Computed values

Within HSE06 with spin-orbit coupling, Bi2WO6 (Aea2) is found to have a share of the conduction edge's spins on one axis in HSE06 of 92 %, a spin splitting at the conduction edge in HSE06 of 152 meV, a band gap with spin-orbit coupling in HSE06 of 3.48 eV, a share of the valence edge's spins on one axis in HSE06 of 75 %, a spin splitting at the valence edge in HSE06 of 0.000 meV and a linear coefficient of the valence edge's spin splitting in HSE06 of 0.06 eV Å.